compound & space group & system & method & result \\
\hline
NiSeS(001) & P2/m & - & PET-MAD & MLIP transition-state energy for H2O dissociation on MLIP-relaxed structures 1.50 eV; non-dissociative H2O adsorption energy for structures optimised and evaluated with a machine-learning interatomic potential -0.33 eV; MLIP energy of adjacent coadsorbed H2O fragments (MLIP-relaxed structures) 1.35 eV \\
Fe2WO6 & I4_1/amd & - & PBE & density ρ 4.00 g/cm³; energy above the lowest-energy combination of other phases 1229 meV per atom; cohesive energy of the solid 4.55 eV per atom; D(EF) 0.30 per eV per atom \\
double perovskite Ba2CdWO6 & - & - & HSE06 & calculated smallest direct band-gap energy Eg,dir 4.80 eV; density ρ 7.60 g/cm³; energy above the lowest-energy combination of other phases -27 meV per atom \\
ThTe2I2 & C2/m & - & r²SCAN+D4 & reaction energy for release of solid iodine 0.72 eV per I atom \\
GdZnBr5 & P4/n & - & r²SCAN+rVV10 & volume 30.9 Å³ per atom \\
Lu2Ir6B & P4/mmm & - & r2SCAN & net spin moment 0.00 μ_B/atom \\
SrAu2Sn2 & P4/nmm & - & r2SCAN & ΔHf -0.59 eV per atom \\
D03 Fe3Be & Fm-3m & - & r2SCAN & largest atomic magnetic moment 2.81 μ_B; saturation magnetisation μ_0M_s 2.04 T; unsigned degree of spin polarisation at EF 49 %; lowest energy among non-FM spin configurations, referenced to FM 119 meV per magnetic atom \\
NaY2C & P-3m1 & - & r2SCAN & modulus of rigidity (G) 17 GPa; Young's modulus (Y) 43 GPa \\
ScVN2 & R-3m & - & r2SCAN & net spin moment 0.00 μ_B/atom \\
imiterite (Ag2HgS2) & P21/c & - & DD-RSH-CAM with spin-orbit coupling & offset of the lowest direct gap above the band gap calculated with DD-RSH-CAM 0.00 eV \\
CaZrN2 & R-3m & - & HSE06 & calculated smallest direct band-gap energy Eg,dir 2.13 eV \\
La3WN5 & I4/mcm & - & HSE06 & calculated electronic band gap 1.61 eV \\
CrIr3 & P63/mmc & no spin & r2SCAN & ΔHf -0.16 eV per atom \\
BaAlBO4 & I-4 & - & r2SCAN & ΔHf -2.97 eV per atom \\
Sr2CuO2F2 & I4/mmm & - & r2SCAN & volume 14.1 Å³ per atom \\
FrTlY2Te4 & P2/m & - & r²SCAN+rVV10 & ΔHf -1.39 eV per atom \\
Sr2Fe5O10 & P1 & - & r2SCAN & ΔHf -2.00 eV per atom \\
ordered K0.5Na0.5FeO2 & Pc & - & PBE & density ρ 3.17 g/cm³; energy above the lowest-energy combination of other phases 24 meV per atom; cohesive energy of the solid 4.54 eV per atom \\
V3Ni20B6 & Fm-3m & - & r2SCAN & ΔHf -0.31 eV per atom \\
Ba3La2Sb2Se3 & R3m & - & HSE06 & ΔHf -1.91 eV per atom \\
HgP2N4 & I-4 & - & r2SCAN & ΔHf -0.22 eV per atom \\
ordered Rb0.5Li0.5Cl & Cmcm & - & r²SCAN0 & ΔHf -2.19 eV per atom \\
CsMn2AsS & Cmmm & - & r²SCAN+rVV10 & density ρ 4.65 g/cm³; energy above the lowest-energy combination of other phases -37 meV per atom; cohesive energy of the solid 3.74 eV per atom \\
radium azide & P2_1/m & - & r2SCAN & ΔHf -0.20 eV per atom \\
IrSeBr & F-43m & - & r²SCAN+D4 & density ρ 7.97 g/cm³; energy above the lowest-energy combination of other phases 49 meV per atom \\
YPt2Sn & P6_3/mmc & - & PBE & net spin moment 0.00 μ_B/atom \\
rubidium tetrafluoroferrate(III) & P4/mmm & - & r²SCAN+U & net spin moment 0.00 μ_B/atom \\
TlP6Cl & Cm & - & r²SCAN+rVV10 & calculated electronic band gap 1.05 eV \\
cubic perovskite potassium trichlorostannate & - & - & HSEsol & calculated electronic band gap 1.01 eV \\
AgBiOI2 & P4/nmm & - & HSE06 & calculated smallest direct band-gap energy Eg,dir 1.31 eV \\
Li2BeCl4 & I-4 & - & PBE & net spin moment 0.00 μ_B/atom \\